Formula  System  Method  Remark  Result
wurtzite CoO(0001) with 5.7 bridging OH per nm² (a model of native cobalt oxide)  reaction O-H* + Hf(NMe2)4 → O-Hf(NMe2)3* + HNMe2 (Hf(NMe2)4 = tetrakis(dimethylamido)hafnium) at a full inhibitor layer of 3-hexyne (bound by hexyne + H* → C6H11*; 2.8 per nm²), less one molecule per cell,, 1.40 nm² cell, gas at 10 Pa  transition-state theory on rev-vdW-DF2//r²SCAN+rVV10  not checked against measurements; from a constrained structure, not a true saddle; the separated products may be too high; the top may be a constrained point on the way into the layer; this method nearly closes the oxide's gap; with estimated vibrations  log10 of the net rate per site in s⁻¹ at 150 °C, ignoring competing reactions -4.2; log10 of the net rate per site in s⁻¹ at 250 °C, ignoring competing reactions -4.1; log10 of the net rate per site in s⁻¹ at 350 °C, ignoring competing reactions -3.9
α-cristobalite SiO2(101) surface with a single-silanol density of 4.9 nm⁻²  reaction O-H* + Hf(MeCp)2Me(OMe) → O-Hf(MeCp)2Me* + MeOH (Hf(MeCp)2Me(OMe) = methoxo(methyl)bis(methylcyclopentadienyl)hafnium), 1.63 nm² cell  optB88-vdW//r²SCAN+rVV10  not checked against measurements  ΔE, separated reactants → adsorbed products -1.71 eV; reaction energy to the fully separated products, referenced to the separated reactants -0.93 eV; ΔE_des (gaseous product) 0.78 eV
H-capped germanium (100)-(2×1) surface, one H on each atom of the dimers  reaction Ge-H* + SiCl4 → Ge-SiCl3* + HCl, 1.28 nm² cell  r²SCAN+rVV10  -  d_TS(H–Cl) of the bond formed in the reaction 1.92 Å; d_TS(Si–Ge) of the bond formed in the reaction 2.84 Å; d_TS(Ge–H) of the bond cleaved in the reaction 1.92 Å; d_TS(Si–Cl) of the bond cleaved in the reaction 3.06 Å; lower bound on ν_imag of the transition state 556 cm-1
hydrogen-terminated germanium (100) (2×1, one hydrogen per dimer atom) compared to amorphous SiO2 with 4.1 OH groups per square nanometer  initial uptake of Mo(CO)6 with no inhibitor, precursor at 10 Pa  transition-state theory on r²SCAN+rVV10 (no better than guessing on published processes)  this method missed its lab check on sticking probabilities; first steps on ideal surfaces, not a film's selectivity; one patch of a glass that a learned potential made; the slab has a lower form; this approach missed its lab check on selectivity  log10(uptake rate on H-terminated Ge / uptake rate on SiO2) at 150 °C -5.1; log10(uptake rate on H-terminated Ge / uptake rate on SiO2) at 250 °C -3.8; log10(uptake rate on H-terminated Ge / uptake rate on SiO2) at 350 °C -3.0
bare TiN(100)  H2 adsorbed on a full inhibitor layer of CF3COOH (bound by CF3COOH → C2O2F3* + ½ H2; 5.6 per nm²), 1.78 nm² cell  r²SCAN+rVV10  this method missed its lab check on layers' densities and losses  adsorption energy for molecular (undissociated) adsorption, negative if favourable -0.03 eV
amorphous HfO2 with 6.7×10¹⁴ OH/cm²  reaction C6H15OSi* + H2O → C6H16OSi + OH* at a full inhibitor layer of butyl(dimethylamino)dimethylsilane (bound by SiMe2(nBu)(NMe2) + H* → SiC6H15* + C2H7N; 2.5 per nm²), 1.19 nm² cell  r²SCAN+rVV10  crowded by its periodic images; one patch of a glass that a learned potential made  Bader charge on the reacting Hf atom in the transition state 2.74 e; Bader charge on the reacting H atom in the transition state 0.64 e
bare ruthenium(0001)  reaction C4H11OSi* + H2 → SiMe3(OMe) + H* at a full inhibitor layer of methoxytrimethylsilane (bound by SiMe3(OMe) → SiC4H11O* + ½ H2; 2.5 per nm²), 1.57 nm² cell, gas at 10 Pa  transition-state theory on rev-vdW-DF2//r²SCAN+rVV10  r2SCAN+rVV10 missed its lab check on layers' densities and losses; a barrierless path may exist; a higher saddle may lie on the way; some of the layer's molecules broke further as it was packed  base-10 logarithm of the reverse rate coefficient in s⁻¹ at 250 °C 5.6; log10 of the reaction probability at 250 °C -4.0
bare iridium(111)  reaction MoO2Cl2 → MoO2Cl* + Cl* at a full inhibitor layer of aniline (bound by aniline → aniline*; 1.3 per nm²), less one molecule per cell,, 1.59 nm² cell  rev-vdW-DF2//r²SCAN+rVV10  not checked against measurements  ΔE, separated reactants → adsorbed products -2.30 eV
Mo(110), with half a layer of O in threefold hollows (2×1)  reaction [C4H9S]* + Ru(tmm)(CO)3 → [C4H9S]Ru(tmm)(CO)2* + CO (Ru(tmm)(CO)3 = tricarbonyl(trimethylenemethane)ruthenium) at a full inhibitor layer of butanethiol (bound by BuSH → C4H9S* + ½ H2; 5.0 per nm²), 1.82 nm² cell, gas at 10 Pa  transition-state theory on rev-vdW-DF2//r²SCAN+rVV10  not checked against measurements; from a constrained structure, not a true saddle; with estimated vibrations  log10(k/s⁻¹) from the adsorbed state at 250 °C -20.3
amorphous MoO3 slab with a surface OH density of 4.1 per nm², modeling the native oxide on molybdenum  reaction Ru(tmm)(CO)3 → Ru(tmm)(CO)2* + CO (Ru(tmm)(CO)3 = tricarbonyl(trimethylenemethane)ruthenium) at a full inhibitor layer of butylphosphonic acid (bound by BuPO3H2 + OH* → PC4H10O3* + H2O; 3.4 per nm²), 1.46 nm² cell, gas at 10 Pa  transition-state theory on HSE06-D3(BJ)//r²SCAN+rVV10  not checked against measurements; a structure isn't fully relaxed; from a constrained structure, not a true saddle; one patch of a glass that a learned potential made; with estimated vibrations  log10 of the net rate per site in s⁻¹ at 150 °C, ignoring competing reactions -24.1; log10 of the net rate per site in s⁻¹ at 250 °C, ignoring competing reactions -19.4; log10 of the net rate per site in s⁻¹ at 350 °C, ignoring competing reactions -16.2
bare copper(111)  reaction [C5HF6O2]* + Ru(tmm)(CO)3 → [C5HF6O2]Ru(tmm)(CO)2* + CO (Ru(tmm)(CO)3 = tricarbonyl(trimethylenemethane)ruthenium) at a full inhibitor layer of hexafluoroacetylacetone (enol) (bound by Hhfac → C5HO2F6* + ½ H2; 2.7 per nm²), 1.48 nm² cell, gas at 10 Pa  transition-state theory on optB88-vdW//r²SCAN+rVV10  not checked against measurements; the separated products may be too high; with estimated vibrations  Arrhenius desorption energy E_des of the gaseous product, T = 250 °C 0.23 eV; log10 of the first-order rate constant for desorption of the gaseous product in s⁻¹ at 250 °C 12.3
2×1 reconstruction of Si(100) with one NH2 and one H coadsorbed on each dimer and NH2 at the same end of every dimer in a row  reaction Si-H* + HfCp(NMe2)3 → Si-Hf(C5H5)(NMe2)2* + HNMe2 (HfCp(NMe2)3 = (cyclopentadienyl)tris(dimethylamido)hafnium), 1.18 nm² cell  optB88-vdW//r²SCAN+rVV10  r2SCAN+rVV10 missed its lab check on barriers; a lower path may exist  barrier height measured from the adsorbed state 0.91 eV; E_TS − E(separated reactants) -0.02 eV
Si0.5Ge0.5(100)(2×1) at 1 ML H coverage (one H on each dimer atom)  reaction Si-H* + Si3H8 → Si-SiH(SiH3)2* + H2, 1.22 nm² cell  optB88-vdW//r²SCAN+rVV10  not checked against measurements; one random arrangement of the alloy  ΔE, separated reactants → adsorbed products -0.71 eV; reaction energy to the fully separated products, referenced to the separated reactants -0.62 eV; ΔE_des (gaseous product) 0.09 eV
bare tungsten(110)  reaction Hf(OiPr)4 → C12H27HfO4* + H* (by C-H scission; Hf(OiPr)4 = tetraisopropoxohafnium) at a full inhibitor layer of butanethiol (bound by BuSH → C4H9S* + ½ H2; 6.1 per nm²), less one molecule per cell,, 1.48 nm² cell, gas at 10 Pa  transition-state theory on rev-vdW-DF2//r²SCAN+rVV10  not checked against measurements; the reference layer relaxed to a lower form; with estimated vibrations  Arrhenius activation energy of the reaction from the adsorbed state at 250 °C 1.42 eV; log10(k/s⁻¹) from the adsorbed state at 250 °C -4.1; base-10 logarithm of the reverse rate coefficient in s⁻¹ at 250 °C 9.3; log10 of the reaction probability at 250 °C -18.8
amorphous WO3 with 4.1 OH per nm² (a model of tungsten's native oxide)  reaction O-[C6H11]* + MoCl5 → O-MoCl4* + [C6H11]Cl at a full inhibitor layer of 3-hexyne (bound by hexyne + H* → C6H11*; 2.7 per nm²), less one molecule per cell,, 1.46 nm² cell  HSE06-D3(BJ)//r²SCAN+rVV10  not checked against measurements; a higher saddle may lie on the way; from a constrained structure, not a true saddle; its electronic state is in doubt; may be too low, as electrons probably enter the slab's coarsely sampled conduction band; one patch of a glass that a learned potential made  E_TS − E(separated reactants) 2.51 eV; barrier height measured from the adsorbed state 3.50 eV
disordered RuO2/Ru(0001) with 3.8 OH nm⁻², a stand-in for ruthenium's native oxide  reaction O-H* + HfCpCl3 → O-HfCl3* + CpH (HfCpCl3 = trichloro(cyclopentadienyl)hafnium), 1.57 nm² cell  r²SCAN+rVV10  this method missed its lab check on barriers; a structure isn't fully relaxed; one patch of a glass that a learned potential made  E_TS − E(separated reactants) -1.21 eV
bare NiSi(010), in the setting Pnma, whose b is the shortest axis  bis(cyclopentadienyl)ruthenium adsorbed, 1.13 nm² cell  optB88-vdW//r²SCAN+rVV10  not checked against measurements; the adsorbed molecule has a nearly broken bond; the slab has a lower form  adsorption energy for molecular (undissociated) adsorption, negative if favourable -2.01 eV
wurtzite ZnO(0001) surface hydroxylated with 5.6 OH/nm² at bridging sites  reaction Ru(EtCp)2 → Ru(EtCp)* + EtCp* (Ru(EtCp)2 = bis(ethylcyclopentadienyl)ruthenium) at a full inhibitor layer of aniline (bound by aniline + OH* → C6H6N* + H2O; 4.9 per nm²), less one molecule per cell,, 1.44 nm² cell, gas at 10 Pa  transition-state theory on optB88-vdW//r²SCAN+rVV10  not checked against measurements; a structure isn't fully relaxed; a surface atom is drawn up, over an unknown barrier; from a constrained structure, not a true saddle; the final products' energy is unknown; the polar slab has an unscreened field; with estimated vibrations  log10 of the net rate per site in s⁻¹ at 150 °C, ignoring competing reactions -93.9; log10 of the net rate per site in s⁻¹ at 250 °C, ignoring competing reactions -76.1; log10 of the net rate per site in s⁻¹ at 350 °C, ignoring competing reactions -64.0
amorphous TiO2 with 4.1 OH per nm², carrying the product of Ru(acac)2(CO)2 → Ru(acac)2(CO)* + CO  reaction Ru(acac)2(CO)* + H2 → RuH(acac)(CO)* + Hacac, 1.46 nm² cell, gas at 10 Pa  transition-state theory on r²SCAN+rVV10  not checked against measurements; one patch of a glass that a learned potential made  log10 of the net rate per site in s⁻¹ at 150 °C, ignoring competing reactions -9.4; log10 of the net rate per site in s⁻¹ at 250 °C, ignoring competing reactions -7.2; log10 of the net rate per site in s⁻¹ at 350 °C, ignoring competing reactions -5.8; log10 of the net rate per site in s⁻¹ at 450 °C, ignoring competing reactions -4.7
amorphous Ta2O5 with an OH density of 4.7 nm⁻² and an adsorbed O-Ru(cymene)(chd·H)* left by O-H* + Ru(cymene)(chd)  reaction Ru(cymene)(chd·H)* + H2 → RuH(cymene)* + chd·H2, 1.27 nm² cell  r²SCAN+rVV10  one patch of a glass that a learned potential made; other bonds change too; the slab has a lower form  d_Ru-H (new bond, product state) 1.64 Å
amorphous Al2O3 with 7.2 OH per nm²  reaction [C2H3O2]* + MoO2(acac)2 → acac* + [C2H3O2]MoO2(acac)* (MoO2(acac)2 = bis(acetylacetonato)dioxomolybdenum) at a full inhibitor layer of acetic acid (bound by AcOH + OH* → C2H3O2* + H2O; 5.4 per nm²), 1.11 nm² cell, gas at 10 Pa  transition-state theory on r²SCAN+rVV10  not checked against measurements; a higher saddle may lie on the way; crowded by its periodic images; from a constrained structure, not a true saddle; one patch of a glass that a learned potential made; the reference layer relaxed to a lower form; the slab has a lower form; with estimated vibrations  log10 of the first-order pre-exponential factor for reaction of the adsorbed species in s⁻¹ at 250 °C 10.2; log10(k/s⁻¹) from the adsorbed state at 250 °C -16.1
bare C54-TiSi2(001) slab  reaction RuCpEt(CO)2 → C9H9O2Ru* + H* (by C-H scission; RuCpEt(CO)2 = dicarbonyl(cyclopentadienyl)(ethyl)ruthenium), 1.57 nm² cell, gas at 10 Pa  transition-state theory on r²SCAN+rVV10  this method missed its lab check on sticking probabilities; a bond of the adsorbed molecule is much longer than in the gas; assumes that the H is carried off; includes a rearrangement of the surface; the product is barely a minimum; the slab has a lower form  log10 of the net rate per site in s⁻¹ at 150 °C, ignoring competing reactions 3.7